With PET-MAD-S 1.6 (machine-learned potential), we obtain for YSc₄N₅ (I4/m) a C44 of 153.8 GPa, an isotropic Poisson ratio (VRH) of 0.170, a polycrystalline longitudinal sound velocity of 9.020 km/s, an isotropic aggregate V_S of 5.686 km/s and a Θ_D (elastic) of 814.1 K.

Calculations on Pb5S4Te (R-3m) with PET-OMat-S (machine-learned potential) yield a C44 of 38.76 GPa, an isotropic Poisson ratio (VRH) of 0.273, a polycrystalline longitudinal sound velocity of 3.276 km/s, an isotropic aggregate V_S of 1.830 km/s and a Θ_D (elastic) of 198.3 K.

Calculations on Ga2TeS (P-6m2) with PBE+D3(BJ) (remark: doubtful) yield a C44 of 12.24 GPa and an isotropic Poisson ratio (VRH) of 0.261.

With PET-OMat-S (machine-learned potential), we obtain for ordered CsSn₀.₅Ge₀.₅Cl₃ (P4/mmm) a C44 of 7.36 GPa and a highest Γ-point phonon frequency of the simulation cell of 220.5 1/cm.

Calculations on calcite-type ScBO₃ with PBE yield a C44 of 73.05 GPa, an isotropic Poisson ratio (VRH) of 0.288, a polycrystalline longitudinal sound velocity of 8.873 km/s, an isotropic aggregate V_S of 4.839 km/s and a Θ_D (elastic) of 739.6 K.

Calculations on TiNb₂CN₂ (I4mm) with MACE-MPA-0 (machine-learned potential) yield a C44 of 107.2 GPa.

Calculations on ordered Hg₀.₅Zn₀.₅S (P3m1) with SevenNet-0 (machine-learned potential) yield a C44 of 16.55 GPa.

With LDA, we obtain for ScAlO₃ (R3̄) a C44 of 114.2 GPa, a highest Γ-point phonon frequency of the simulation cell of 707.1 1/cm, an isotropic Poisson ratio (VRH) of 0.296, a polycrystalline longitudinal sound velocity of 9.451 km/s, an isotropic aggregate V_S of 5.083 km/s and a Θ_D (elastic) of 790.0 K. Experimentally, ScAlO3 (perovskite, Pnma) has a longitudinal speed of sound of 10.08 km/s (isotropic aggregate value) and a transverse speed of sound of 5.72 km/s (isotropic aggregate).

Calculations on Na₂MgMn₃O₈ (R3̄m) with PET-OMat-S (machine-learned potential) yield a C44 of 35.46 GPa, a highest Γ-point phonon frequency of the simulation cell of 638.8 1/cm, an isotropic Poisson ratio (VRH) of 0.312, a polycrystalline longitudinal sound velocity of 6.802 km/s, an isotropic aggregate V_S of 3.558 km/s and a Θ_D (elastic) of 526.4 K.

Calculations on CoCuAl₂ (P4/mmm) with PET-OMat-S (machine-learned potential) yield a C44 of 111.3 GPa, an isotropic Poisson ratio (VRH) of 0.296, a polycrystalline longitudinal sound velocity of 6.230 km/s, an isotropic aggregate V_S of 3.355 km/s and a Θ_D (elastic) of 481.3 K.

Calculations on HfZr4 (P-6m2) with PET-OMat-S (machine-learned potential) yield a C44 of 31.34 GPa and an isotropic Poisson ratio (VRH) of 0.330.

Calculations on PtNiGeSi (P4mm) with PET-OMat-S (machine-learned potential) yield a C44 of 58.19 GPa.

Calculations on AgAuIn₂O₄ (P6̄m2) with PBEsol yield a C44 of 13.72 GPa.

With SevenNet-l3i5+D3(BJ) (machine-learned potential), we obtain for Sn₃S₂Se₄ (P3m1) a C44 of 8.91 GPa.

Calculations on Mo₆IrCu (P4/mmm) with PET-OMAD-S (machine-learned potential) (remark: doubtful: it relaxed to a cell whose proportions differ from the given one's by over 8%) yield a C44 of 129.5 GPa and an isotropic Poisson ratio (VRH) of 0.355.

Calculations on ordered Hg₀.₅Zn₀.₅Te₀.₅Se₀.₅ (P3m1) with PBE (remark: doubtful) yield a C44 of 14.26 GPa, an isotropic Poisson ratio (VRH) of 0.341, a polycrystalline longitudinal sound velocity of 3.021 km/s, an isotropic aggregate V_S of 1.483 km/s and a Θ_D (elastic) of 159.6 K.

Calculations on Pb2SnSe2Te (I4/mmm) with MACE-MPA-0 (machine-learned potential) yield a C44 of 10.16 GPa, an isotropic Poisson ratio (VRH) of 0.296, a polycrystalline longitudinal sound velocity of 3.002 km/s, an isotropic aggregate V_S of 1.617 km/s and a Θ_D (elastic) of 171.0 K.

With MACE-MPA-0 (machine-learned potential), we obtain for ScGaAlInO6 (R3) a C44 of 79.35 GPa, a highest Γ-point phonon frequency of the simulation cell of 646.0 1/cm, an energy relative to the composition-weighted average of ScGaAl₂O₆ and ScGaIn₂O₆ in their R3 forms of 31.67 meV/atom, an isotropic Poisson ratio (VRH) of 0.303, a polycrystalline longitudinal sound velocity of 7.442 km/s and an isotropic aggregate V_S of 3.959 km/s.

Calculations on CrHf₂CN₂ (P3m1) with PBEsol yield a C44 of 182.1 GPa, a max. atomic spin moment m_s of 1.779 μB, an isotropic Poisson ratio (VRH) of 0.223, a polycrystalline longitudinal sound velocity of 6.424 km/s, an isotropic aggregate V_S of 3.836 km/s and a Θ_D (elastic) of 574.0 K.

Calculations on InAlO₃ (R3) with PBEsol yield a C44 of 61.77 GPa and a highest Γ-point phonon frequency of the simulation cell of 672.9 1/cm.

Calculations on Cu₃Ni₅ (I4/mmm) with PBE yield a C44 of 104.5 GPa, a max. atomic spin moment m_s of 0.430 μB and an isotropic Poisson ratio (VRH) of 0.325.

Calculations on ilmenite-type LiTaO3 (R-3) with PET-OMAD-S (machine-learned potential) yield a C44 of 15.86 GPa, an isotropic Poisson ratio (VRH) of 0.332, a polycrystalline longitudinal sound velocity of 4.330 km/s, an isotropic aggregate V_S of 2.170 km/s and a Θ_D (elastic) of 324.8 K. When LiTaO3 (R3c) is measured, the longitudinal speed of sound is 6.19 km/s and the transverse speed of sound is 3.6 km/s. When LiTaO3 (trigonal, R3c) is measured, the Poisson's ratio is 0.207 (298 K, Hill average of measured adiabatic single-crystal elastic constants) and the Debye temperature is 527.6 K (298 K, from elastic constants, Hill average of single-crystal elastic constants).

Calculations on ordered InAs₀.₂₅P₀.₅Sb₀.₂₅ (I4̄2m) with PBEsol (remark: doubtful) yield a C44 of 34.63 GPa, an isotropic Poisson ratio (VRH) of 0.302, an empirical Vickers hardness estimate of 3.891 GPa, a polycrystalline longitudinal sound velocity of 4.148 km/s, an isotropic aggregate V_S of 2.210 km/s and a Θ_D (elastic) of 241.4 K.

Calculations on Zr₃CN₂ (P3̄m1) with SevenNet-0 (machine-learned potential) yield a C44 of 125.6 GPa.

Calculations on Be3ZnSSe3 (R3m) with MACE-MPA-0+D3(BJ) (machine-learned potential) yield a C44 of 38.17 GPa.

Calculations on LiCo2 (P63/mmc) with MACE-MPA-0 (machine-learned potential) yield a C44 of 39.31 GPa and an isotropic Poisson ratio (VRH) of 0.291.

Calculations on LiBS₂ (I4̄2d) with PET-OMAD-S (machine-learned potential) yield a C44 of 53.66 GPa, an isotropic Poisson ratio (VRH) of 0.255, a polycrystalline longitudinal sound velocity of 7.276 km/s, an isotropic aggregate V_S of 4.172 km/s and a Θ_D (elastic) of 566.0 K.

Calculations on BiSbSe₃ (R3m) with PBE+D3(BJ) yield a C44 of 37.60 GPa.

With MACE-MPA-0 (machine-learned potential), we obtain for FePd (P6̄m2) a C44 of 48.23 GPa, an isotropic Poisson ratio (VRH) of 0.338, a polycrystalline longitudinal sound velocity of 5.081 km/s, an isotropic aggregate V_S of 2.514 km/s and a Θ_D (elastic) of 347.7 K.

Calculations on Bi₂RuFeO₆ (R3) with MACE-MPA-0 (machine-learned potential) yield a C44 of 45.10 GPa.

Calculations on Ta₂NbC₃ (I4/mmm) with PET-OMAD-S (machine-learned potential) yield a C44 of 111.0 GPa, an isotropic Poisson ratio (VRH) of 0.282, a polycrystalline longitudinal sound velocity of 6.364 km/s, an isotropic aggregate V_S of 3.507 km/s and a Θ_D (elastic) of 523.6 K.

Calculations on Fe2PtNi3 (P4/mmm) with MACE-MPA-0 (machine-learned potential) yield a C44 of 110.2 GPa, an isotropic Poisson ratio (VRH) of 0.322, a polycrystalline longitudinal sound velocity of 5.236 km/s, an isotropic aggregate V_S of 2.685 km/s and a Θ_D (elastic) of 388.4 K.